Simulation summary

formula, case, theory, remark, result
an extra Mo atom in amorphous MoN, "relaxed from the largest voids, mean over sites", PBEsol on r²SCAN geometries, the same calculation in r2SCAN missed its lab check; a learned potential made the glass; some hops don't start from their lowest state; single hops understate the barrier to diffusion, "lowest barrier for a single hop 1.22 eV; insertion energy at the transition state of the easiest hop, with respect to bulk Mo 1.24 eV"
Ru atom inserted into amorphous Ti35Al15N50, "initially placed in the largest voids and relaxed, averaged over sites", RPBE on r²SCAN geometries, the same calculation in r2SCAN missed its lab check; a learned potential made the glass; single hops understate the barrier to diffusion, "lowest barrier for a single hop 1.26 eV; insertion energy at the transition state of the easiest hop, with respect to bulk Ru 2.69 eV"
an extra W atom in amorphous Ti42C17N41, "relaxed from the largest voids, mean over sites", r²SCAN, this method missed its lab check; a learned potential made the glass; the glass settled further at some sites; single hops understate the barrier to diffusion, "lowest barrier for a single hop 1.29 eV; insertion energy at the transition state of the easiest hop, with respect to bulk W 2.35 eV"
W atom inserted into amorphous TaN, "initially placed in the largest voids and relaxed, averaged over sites", RPBE on r²SCAN geometries, the same calculation in r2SCAN missed its lab check; a learned potential made the glass; other atoms move most in some hops; the glass settled further at some sites; some hops end in hardly any well; single hops understate the barrier to diffusion, "lowest barrier for a single hop 1.83 eV; insertion energy at the transition state of the easiest hop, with respect to bulk W 3.18 eV"
Ru atom inserted into amorphous Ta50Si20N30, "initially placed in the largest voids and relaxed, averaged over sites", RPBE on r²SCAN geometries, the same calculation in r2SCAN missed its lab check; a learned potential made the glass; single hops understate the barrier to diffusion, "lowest barrier for a single hop 1.17 eV; insertion energy at the transition state of the easiest hop, with respect to bulk Ru 1.04 eV"
La atom inserted into amorphous W2N, "initially placed in the largest voids and relaxed, averaged over sites", r²SCAN, this method missed its lab check; a learned potential made the glass; other atoms move most in some hops; single hops understate the barrier to diffusion, "lowest barrier for a single hop 3.36 eV; insertion energy at the transition state of the easiest hop, with respect to bulk La 1.91 eV"
Na atom inserted into amorphous Ta50N32O18, "initially placed in the largest voids and relaxed, averaged over sites", PBEsol on r²SCAN geometries, the same calculation in r2SCAN missed its lab check; a learned potential made the glass; the glass settled further at some sites; a lower path may be missing; single hops understate the barrier to diffusion, "lowest barrier for a single hop 2.94 eV; insertion energy at the transition state of the easiest hop, with respect to bulk Na 2.09 eV"
Ir atom inserted into amorphous Ti38B25N37, "initially placed in the largest voids and relaxed, averaged over sites", RPBE on r²SCAN geometries, the same calculation in r2SCAN missed its lab check; a learned potential made the glass; other atoms move most in some hops; the glass settled further at some sites; single hops understate the barrier to diffusion, "lowest barrier for a single hop 1.82 eV; insertion energy at the transition state of the easiest hop, with respect to bulk Ir 1.81 eV"
B atom inserted into amorphous Ta50Si20N30, "initially placed in the largest voids and relaxed, averaged over sites", RPBE on r²SCAN geometries, the same calculation in r2SCAN missed its lab check; a learned potential made the glass; the glass settled further at some sites; some hops don't start from their lowest state; single hops understate the barrier to diffusion, "lowest barrier for a single hop 0.86 eV; insertion energy at the transition state of the easiest hop, with respect to bulk B 1.27 eV"
an extra Ru atom in amorphous TiSi, "relaxed from the largest voids, mean over sites", RPBE on r²SCAN geometries, the same calculation in r2SCAN missed its lab check; a learned potential made the glass; a lower path may be missing; single hops understate the barrier to diffusion, "lowest barrier for a single hop 1.43 eV; insertion energy at the transition state of the easiest hop, with respect to bulk Ru 0.40 eV"
Sn atom inserted into amorphous TaC, "initially placed in the largest voids and relaxed, averaged over sites", r²SCAN, this method missed its lab check; a learned potential made the glass; the glass settled further at some sites; some hops don't start from their lowest state; single hops understate the barrier to diffusion, "lowest barrier for a single hop 2.33 eV; insertion energy at the transition state of the easiest hop, with respect to bulk Sn 3.82 eV"
Ta atom inserted into amorphous MoN, "initially placed in the largest voids and relaxed, averaged over sites", RPBE on r²SCAN geometries, the same calculation in r2SCAN missed its lab check; a learned potential made the glass; some hops end in hardly any well; other atoms move most in some hops; single hops understate the barrier to diffusion, "lowest barrier for a single hop 1.72 eV; insertion energy at the transition state of the easiest hop, with respect to bulk Ta 0.70 eV"